DFT results

At the BEEF-vdW on rescaled rev-vdW-DF2 geometries level, C out-diffusion at the Ni/Si-terminated NiSi(010) surface (with b < a < c, C loading of 1.7 atoms/nm², from the most stable site in the first 2.15 Å beneath the surface out to the most stable surface site) (remark: not checked against measurements; a host atom moved far off its site; the saddle leads to a state with a displaced host atom) shows an overall activation energy (no ZPE) of 0.69 eV.
According to rev-vdW-DF2, N out-diffusion at the Si/Ti-terminated TiSi(210) surface (axes b < c < a, the most weakly bound atom of an adsorbed layer of 10.3 N atoms/nm² (10 per cell), with the others left on the surface, from its most stable site up to 2.15 Å deep to that on the surface) (remark: not checked against measurements; the layer reconstructs the surface, and other reconstructions may be lower) has an overall activation energy (no ZPE) of 1.74 eV, a zero-point energy correction to the barrier of -0.02 eV and a prefactor of the rate constant at 300 °C of 7.1e+12 s⁻¹.
At the rev-vdW-DF2//r²SCAN+rVV10 level, the etch step *RuO2 + *F → RuO2F(g) (the Ru is an adatom, and takes F from the terrace) on Ru(10-10) with 9.8 F/nm² on the terrace (simulation cell with a 0.92 nm² cross-section parallel to the surface) (remark: not checked against measurements; its electronic state is in doubt; r2SCAN+rVV10's magnetism here may be an artefact; the open-shell product is less sure) shows an overall barrier including desorption (largest rise from any state to a later one) of 4.03 eV.
At the RPBE//r²SCAN+rVV10 level, the ligand transfer F* + AlH(CH3)2 → H* + AlF(CH3)2, which hands H to a top Al atom (originally bonded to 4 F and 2 O) on a-AlOF (simulation cell with a 1.39 nm² cross-section parallel to the surface) (remark: r2SCAN+rVV10 missed its lab check on barriers; a higher saddle may lie on the way; a lower path may exist; a more strongly bound state lies off this path; one site of one small amorphous model; the barrier may be largely the molecule's release from another site; the ligand ends on another atom; the saddle may be that of another motion; the starting site has a lower form) shows an overall barrier including desorption (largest rise from any state to a later one) of 1.43 eV.
At the ωB97M-V//r²SCAN+rVV10 level, the reaction O-H* + O-Ti(OMe)3* → (O)2Ti(OMe)2* + MeOH (later ligand exchange; following O-H* + Ti(OMe)4 → O-Ti(OMe)3* + MeOH; the grafted Ti is bonded to one O and one OH of the surface) on anatase TiO2(001) ALD starting surface with 4.7 terminal hydroxyls (OH) per nm² (cell cross-section 1.28 nm² parallel to the surface) (remark: r2SCAN+rVV10 missed its lab check on barriers; may be largely strain; other bonds change too) shows an overall energy barrier including desorption (largest rise from any state to a later one) of 1.14 eV.
At the r²SCAN+rVV10 on rescaled rev-vdW-DF2 geometries level, F diffusion toward the bulk at the Si-terminated NiSi2(111) surface (5.9 fluorine adatoms per square nanometer (3 per cell), all left on the surface but the most weakly bound, which moves from its best buried site no deeper than 2.58 Å to its best site 2.58 to 5.16 Å deep) (remark: not checked against measurements; a whole plane shifted sideways, so it may depend on the slab's size) shows an overall activation energy (no ZPE) of 1.16 eV.
According to r²SCAN+rVV10 on rescaled rev-vdW-DF2 geometries, inward diffusion of F at the Si/Ti-terminated C54-TiSi2(131) surface (axes a < b < c, the most weakly bound atom of an adsorbed layer of 5.4 F atoms/nm² (4 per cell), with the others left on the surface, from its most stable site on the surface to that up to 2.15 Å deep) (remark: not checked against measurements; the saddle leads to a state with a displaced host atom) has an overall activation energy (no ZPE) of 2.62 eV.
According to ωB97M-V//r²SCAN+rVV10, the ligand transfer F* + TiCl4 → Cl* + TiFCl3, which hands Cl to a top Ga atom (originally bonded to 6 F) on GaF3(01-12) surface at a six-coordinate site (simulation cell with a 2.01 nm² cross-section parallel to the surface) (remark: r2SCAN+rVV10 missed its lab check on barriers; a higher saddle may lie on the way; a more strongly bound state lies off this path; the saddle covers only part of the step; the saddle may be that of another motion) has an overall barrier including desorption (largest rise from any state to a later one) of 1.25 eV.
According to rev-vdW-DF2//r²SCAN+rVV10, the reaction O-H* + Ti(OiPr)4 → O-Ti(OiPr)3* + iPrOH (first ligand exchange) on hydroxylated β-Ga2O3(010), with 5.8 terminal OH and 5.8 bridging OH per nm² (1.37 nm² cell) (remark: r2SCAN+rVV10 missed its lab check on barriers; the path ends above the lowest product, and the step's own rise may be far lower) has an overall energy barrier including desorption (largest rise from any state to a later one) of 1.19 eV.
At the HSE06-D3(BJ)//r²SCAN+rVV10 level, the reaction Si-H* + Zr(NEtMe)4 → Si-NEtMe* + ZrH(NEtMe)3 (ligand's swap with surface hydrogen) on H-terminated Si(100)-(2×1) with one H per dimer atom (calculated in a cell of 1.18 square nanometers) (remark: not checked against measurements; the saddle covers only part of the step) shows an overall energy barrier including desorption (largest rise from any state to a subsequent one) of 1.37 eV.
At the RPBE//r²SCAN+rVV10 level, the etch step *TaOF + *F → TaOF2(g) (the Ta is an adatom, and takes F from the terrace) on Ta(110) with 3.3 F/nm² on the terrace (simulation cell with a 1.23 nm² cross-section parallel to the surface) (remark: not checked against measurements; the open-shell product is less sure) shows an overall barrier including desorption (largest rise from any state to a later one) of 3.52 eV.
At the ωB97M-V//r²SCAN+rVV10 level, the reaction O-H* + Ni(iPr-amd)2 → O-Ni(iPr-amd)* + HiPr-amd (first ligand exchange; iPr-amd = N,N'-diisopropylacetamidinato) on hydroxylated α-Al2O3(0001), with 15.3 bridging OH per nm² (1.37 nm² cell) (remark: r2SCAN+rVV10 missed its lab check on barriers; a higher saddle may lie on the way; a spin crossing wasn't calculated; the path ends above the lowest product, and the step's own rise may be far lower) shows an overall energy barrier including desorption (largest rise from any state to a later one) of 1.35 eV.
According to RPBE on rescaled rev-vdW-DF2 geometries, outward diffusion of H at the Si-terminated MnP-type RhSi(011) surface (axes b < a < c, the most weakly bound atom of an adsorbed layer of 10.1 H atoms/nm² (8 per cell), with the others left on the surface, from its most stable site up to 2.15 Å deep to that on the surface) (remark: not checked against measurements) has an overall activation energy (no ZPE) of 0.12 eV.
At the rev-vdW-DF2//r²SCAN+rVV10 level, the etch step *SbH2 + *SbH → *Sb + SbH3(g) (SbH3 forming from SbH2 and a neighbouring SbH; once the site has reacted with 3 HCl) on clean (110) facet of GaSb (computational cell spanning 1.58 nm² in the surface plane) (remark: not checked against measurements; a better way to the gas may need less; a higher saddle may lie on the way; includes a rearrangement after desorption; other bonds change too; the initial surface may have a lower form; the path doesn't form the gaseous product) shows an overall energy barrier (largest increase from any state to a subsequent one, including desorption) of 1.36 eV.
At the BEEF-vdW on rescaled rev-vdW-DF2 geometries level, outward H migration at the Si-terminated MoSi2(10-11) surface (hexagonal phase) (weakest-bound of 7 H adatoms per supercell (9.8 atoms/nm²), from its preferred site 2.15 to 4.3 Å below the surface to its preferred subsurface site in the top 2.15 Å, others still adsorbed) (remark: not checked against measurements) shows an overall activation energy (no ZPE) of 0.39 eV.
According to BEEF-vdW on rescaled rev-vdW-DF2 geometries, sulfur outdiffusion at the niobium (110) surface (absorbed S (up to 2.15 Å deep) to adsorbed, each in its lowest-energy site, 1.6 atoms/nm²) (remark: not checked against measurements; a host atom moved far off its site) has an overall activation energy (no ZPE) of 0.23 eV.
At the rev-vdW-DF2//r²SCAN+rVV10 level, the etch step *ReO2 + *O → ReO3(g) (the Re is an adatom, and takes O from the terrace) on Re(0001) with 3.8 O/nm² on the terrace (simulation cell with a 1.05 nm² cross-section parallel to the surface) (remark: not checked against measurements; a higher saddle may lie on the way; the open-shell product is less sure) shows an overall barrier including desorption (largest rise from any state to a later one) of 4.91 eV.
At the RPBE//r²SCAN+rVV10 level, the reaction O-H* + Sn(NMe2)4 → O-Sn(NMe2)3* + HNMe2 (first ligand exchange) on hydroxylated monoclinic HfO2(-111), with 2.3 terminal OH, 2.3 bridging OH and 2.3 H2O per nm² (1.31 nm² cell) (remark: r2SCAN+rVV10 missed its lab check on barriers; a barrierless path may exist; the path ends above the lowest product, and the step's own rise may be far lower) shows an overall energy barrier including desorption (largest rise from any state to a later one) of 1.04 eV.
According to rev-vdW-DF2, nitrogen outdiffusion at the rhodium (100) surface (weakest-bound of 6 N adatoms per supercell (10.4 atoms/nm²), from its preferred site 2.15 to 4.3 Å below the surface to its preferred subsurface site in the top 2.15 Å, others still adsorbed) (remark: not checked against measurements; a whole plane shifted sideways, so it may depend on the slab's size) has an overall activation energy (no ZPE) of 0.72 eV, a zero-point energy correction to the barrier of -0.01 eV and a prefactor of the rate constant at 300 °C of 6.7e+12 s⁻¹.
At the r²SCAN+rVV10 level, the reaction N-H* + N-Hf(NH2)3* → (N)2Hf(NH2)2* + NH3 (condensation; following N-H* + HfCl4 → N-HfCl3* + HCl and then N-HfCl3* + NH3 → N-HfCl2(NH2)* + HCl and then N-HfCl2(NH2)* + NH3 → N-HfCl(NH2)2* + HCl and then N-HfCl(NH2)2* + NH3 → N-Hf(NH2)3* + HCl; the grafted Hf is bonded to one NH and one NH2 of the surface) on AlN(10-10) surface with every top-layer Al capped by one NH2 and every top-layer N capped by one H (cell cross-section 0.93 nm² parallel to the surface) (remark: not checked against measurements; the path ends above the lowest product, and the step's own rise may be far lower) shows an overall energy barrier including desorption (largest rise from any state to a later one) of 1.50 eV.
At the rev-vdW-DF2//r²SCAN+rVV10 level, the reaction O-SiH2I* + O → O-SiHI* + OH (hydrogen abstraction by a radical; following O-H* + SiH2I2 → O-SiH2I* + HI; the grafted Si is bonded to one O of the surface) on α-cristobalite SiO2(101) with 4.9 single silanols per nm² (1.63 nm² cell) (remark: not checked against measurements; a spin crossing wasn't calculated; a structure isn't fully relaxed; no saddle was found) shows an overall energy barrier including desorption (largest rise from any state to a subsequent one) of 0.60 eV.
According to RPBE//r²SCAN+rVV10, the reaction O-H* + ZrCp(NMe2)3 → O-Zr(C5H5)(NMe2)2* + HNMe2 (first ligand exchange) on monoclinic ZrO2(-111) with a bridging hydroxyl coverage of 4.5 OH/nm² (cell cross-section 1.33 nm² parallel to the surface) (remark: r2SCAN+rVV10 missed its lab check on barriers; the path ends above the lowest product, and the step's own rise may be far lower; the saddle covers only part of the step; the saddle may be that of another motion) has an overall energy barrier including desorption (largest rise from any state to a later one) of 1.26 eV.
At the ωB97M-V//r²SCAN+rVV10 level, the ligand transfer F* + Ga(CH3)3 → CH3* + GaF(CH3)2, which hands CH3 to a top Mg atom (originally bonded to 5 F) on MgF2(110) facet (simulation cell with a 1.58 nm² cross-section parallel to the surface) (remark: r2SCAN+rVV10 missed its lab check on barriers; a higher saddle may lie on the way; a lower path may exist; no saddle was found; the ligand ends on another atom) shows an overall barrier including desorption (largest rise from any state to a later one) of 2.64 eV.
At the rev-vdW-DF2//r²SCAN+rVV10 level, the ligand transfer F* + BCl3 → Cl* + BFCl2, which hands Cl to a top La atom (originally bonded to 9 F) on LaF3(0001) facet (simulation cell with a 1.33 nm² cross-section parallel to the surface) (remark: r2SCAN+rVV10 missed its lab check on barriers; a more strongly bound state lies off this path) shows an overall barrier including desorption (largest rise from any state to a later one) of 0.41 eV.